Ag$_{2}$Ga$_{2}$Te$_{3}$Se (C2, No. 5) by phonons at Γ and the response to a field (r²SCAN+rVV10) → total (electronic + ionic) dielectric constant passed to AMSET 11.8, effective PO phonon energy ħω_PO 23 meV
MgTe$_{8}$ (magnesium telluride) (C2, No. 5), temperature: 600, bands: hse06, carriers: holes, doping: 19 by phonons at Γ and the response to a field (r²SCAN+rVV10) → total (electronic + ionic) dielectric constant passed to AMSET 38.1, effective PO phonon energy ħω_PO 12 meV
Tl$_{3}$AlSi$_{2}$Te$_{6}$ (P$\bar{3}$1c, No. 163), temperature: 600, bands: hse06, carriers: electrons, doping: 19 by phonons at Γ and the response to a field (r²SCAN+rVV10) → total (electronic + ionic) dielectric constant passed to AMSET 19.0, effective PO phonon energy ħω_PO 13 meV
BeCdGe2P4 (I-4) by phonons at Γ and the response to a field (r²SCAN) → total (electronic + ionic) dielectric constant passed to AMSET 12.1, effective PO phonon energy ħω_PO 44 meV
MgSb2 (I4122), temperature: 300, bands: hse06, carriers: electrons, doping: 19 by phonons at Γ and the response to a field (r²SCAN+rVV10) → total (electronic + ionic) dielectric constant passed to AMSET 17.7, effective PO phonon energy ħω_PO 18 meV
GaRh$_{3}$O$_{6}$ (gallium rhodium oxide) (R3, No. 146), temperature: 900, bands: hse06, carriers: electrons, doping: 19 by phonons at Γ and the response to a field (r²SCAN) → total (electronic + ionic) dielectric constant passed to AMSET 13.8, effective PO phonon energy ħω_PO 57 meV
LiTlPbO$_{4}$ (lithium thallium lead oxide) (Imma, No. 74) by phonons at Γ and the response to a field (r²SCAN) → total (electronic + ionic) dielectric constant passed to AMSET 12.0, effective PO phonon energy ħω_PO 57 meV
Ga$_{2}$SbP (I$\bar{4}$2d, No. 122), temperature: 900, bands: hse06, carriers: electrons, doping: 19 by phonons at Γ and the response to a field (r²SCAN) → total (electronic + ionic) dielectric constant passed to AMSET 14.0, effective PO phonon energy ħω_PO 39 meV
MgSb$_{2}$I$_{2}$ (R3m, No. 160), temperature: 600, bands: hse06, carriers: electrons, doping: 19 by phonons at Γ and the response to a field (r²SCAN+rVV10) → total (electronic + ionic) dielectric constant passed to AMSET 8.7, effective PO phonon energy ħω_PO 24 meV
CuZnAuSiTe$_{4}$ (I$\bar{4}$, No. 82) by phonons at Γ and the response to a field (r²SCAN+rVV10) → total (electronic + ionic) dielectric constant passed to AMSET 14.1, effective PO phonon energy ħω_PO 19 meV
ilmenite-type CuVO3 (R-3) by phonons at Γ and the response to a field (r²SCAN) → total (electronic + ionic) dielectric constant passed to AMSET 36.5, effective PO phonon energy ħω_PO 52 meV
Ca$_{3}$Al$_{2}$Sb$_{4}$ (calcium aluminum antimonide) (Pnnm, No. 58), temperature: 900, bands: hse06, carriers: holes, doping: 19 by phonons at Γ and the response to a field (r²SCAN) → total (electronic + ionic) dielectric constant passed to AMSET 18.1, effective PO phonon energy ħω_PO 22 meV
stannite CZGeS (I$\bar{4}$2m, No. 121) by phonons at Γ and the response to a field (r²SCAN) → total (electronic + ionic) dielectric constant passed to AMSET 10.4, effective PO phonon energy ħω_PO 36 meV
kesterite-type Ag2ZnGeS4 by phonons at Γ and the response to a field (r²SCAN) → total (electronic + ionic) dielectric constant passed to AMSET 9.2, effective PO phonon energy ħω_PO 34 meV
AgCuInGaTe$_{4}$ (I$\bar{4}$, No. 82) by phonons at Γ and the response to a field (r²SCAN+rVV10) → total (electronic + ionic) dielectric constant passed to AMSET 13.0, effective PO phonon energy ħω_PO 21 meV
intermetallic ZrAuGa (F$\bar{4}$3m, No. 216), temperature: 900, bands: hse06, carriers: holes, doping: 19 by phonons at Γ and the response to a field (r²SCAN) → total (electronic + ionic) dielectric constant passed to AMSET 22.2, effective PO phonon energy ħω_PO 25 meV
Ba$_{3}$Th$_{3}$Au$_{6}$Sb$_{8}$ (barium thorium gold antimonide) (R3, No. 146), temperature: 300, bands: hse06, carriers: holes, doping: 19 by phonons at Γ and the response to a field (r²SCAN+rVV10) → total (electronic + ionic) dielectric constant passed to AMSET 31.0, effective PO phonon energy ħω_PO 11 meV
MgZnAsBr (P$\bar{3}$m1, No. 164), temperature: 900, bands: hse06, carriers: electrons, doping: 19 by phonons at Γ and the response to a field (r²SCAN) → total (electronic + ionic) dielectric constant passed to AMSET 13.6, effective PO phonon energy ħω_PO 32 meV
Cu$_{6}$HfTaTe$_{7}$I (Cm, No. 8) by phonons at Γ and the response to a field (r²SCAN+rVV10) → total (electronic + ionic) dielectric constant passed to AMSET 8.6, effective PO phonon energy ħω_PO 16 meV
Ag$_{3}$TaTe$_{4}$ (silver tantalum telluride) (P$\bar{4}$3m, No. 215), temperature: 900, bands: hse06, carriers: electrons, doping: 19 by phonons at Γ and the response to a field (r²SCAN+rVV10) → total (electronic + ionic) dielectric constant passed to AMSET 7.2, effective PO phonon energy ħω_PO 13 meV
Y$_{2}$Sc$_{2}$Te$_{2}$Se$_{3}$S$_{2}$ (P$\bar{1}$, No. 2), temperature: 600, bands: hse06, carriers: holes, doping: 19 by phonons at Γ and the response to a field (r²SCAN) → total (electronic + ionic) dielectric constant passed to AMSET 44.2, effective PO phonon energy ħω_PO 31 meV
CsNi$_{2}$CoO$_{6}$ (cesium nickel cobalt oxide) (P$\bar{3}$1m, No. 162), temperature: 600, bands: hse06, carriers: electrons, doping: 19 by phonons at Γ and the response to a field (r²SCAN+U+rVV10) → total (electronic + ionic) dielectric constant passed to AMSET 9.6, effective PO phonon energy ħω_PO 18 meV
2H-MoTe2 (P63/mmc), temperature: 600, bands: hse06, carriers: holes, doping: 19 by phonons at Γ and the response to a field (r²SCAN+rVV10) → total (electronic + ionic) dielectric constant passed to AMSET 16.6, effective PO phonon energy ħω_PO 32 meV
MgHg3As16 (P-1) by phonons at Γ and the response to a field (r²SCAN) → total (electronic + ionic) dielectric constant passed to AMSET 21.3, effective PO phonon energy ħω_PO 8 meV
LiCu$_{2}$VO$_{4}$ (lithium copper vanadium oxide) (I$\bar{4}$2m, No. 121), temperature: 600, bands: hse06, carriers: holes, doping: 19 by phonons at Γ and the response to a field (r²SCAN+U) → total (electronic + ionic) dielectric constant passed to AMSET 9.4, effective PO phonon energy ħω_PO 54 meV
intermetallic K$_{2}$NaAl$_{3}$Sn$_{15}$ (P1, No. 1), temperature: 900, bands: hse06, carriers: holes, doping: 19 by phonons at Γ and the response to a field (r²SCAN+rVV10) → total (electronic + ionic) dielectric constant passed to AMSET 18.9, effective PO phonon energy ħω_PO 7 meV
MgAl$_{2}$SnSb$_{4}$ (magnesium aluminum tin antimonide) (I$\bar{4}$, No. 82), temperature: 600, bands: hse06, carriers: electrons, doping: 19 by phonons at Γ and the response to a field (r²SCAN+rVV10) → total (electronic + ionic) dielectric constant passed to AMSET 13.2, effective PO phonon energy ħω_PO 30 meV
Cs2NiTe2 (Pbam), temperature: 600, bands: hse06, carriers: electrons, doping: 21 by phonons at Γ and the response to a field (r²SCAN+rVV10) → total (electronic + ionic) dielectric constant passed to AMSET 9.6, effective PO phonon energy ħω_PO 10 meV
zinc-blende gallium mononitride, temperature: 300, bands: hse06, carriers: holes, doping: 19 by phonons at Γ and the response to a field (r²SCAN) → total (electronic + ionic) dielectric constant passed to AMSET 9.9, effective PO phonon energy ħω_PO 91 meV
ZnAs (Pbca), temperature: 300, bands: hse06, carriers: electrons, doping: 19 by phonons at Γ and the response to a field (r²SCAN) → total (electronic + ionic) dielectric constant passed to AMSET 23.0, effective PO phonon energy ħω_PO 20 meV
intermetallic Ba$_{2}$AuBi (Fm$\bar{3}$m, No. 225), temperature: 300, bands: hse06, carriers: holes, doping: 19 by phonons at Γ and the response to a field (r²SCAN+rVV10) → total (electronic + ionic) dielectric constant passed to AMSET 28.4, effective PO phonon energy ħω_PO 12 meV
Ag$_{3}$Ge$_{5}$P$_{6}$ (I$\bar{4}$3m, No. 217), temperature: 900, bands: hse06, carriers: electrons, doping: 19 by phonons at Γ and the response to a field (r²SCAN+rVV10) → total (electronic + ionic) dielectric constant passed to AMSET 18.1, effective PO phonon energy ħω_PO 16 meV